Computed values

With HSE06 ΔSCF on r2SCAN+rVV10 geometries, we obtain for a surface Zn atom (bonded to 3 O, and to Cl of the adsorbate; 0.8 Å below the adsorbate-free surface's top heavy atom) beside intact adsorbed AlMe2Cl on amorphous InGaZnO4 with 6.9 OH per nm² (coverage 0.86 per nm²) (remark: its lab check passed, but had no case like this; one small patch, and a learned potential made the glass; the surface is metastable, as it has a lower form; a bond of the surface opens) a Zn 2p3/2 core-level shift with respect to the substrate line of 0.70 eV.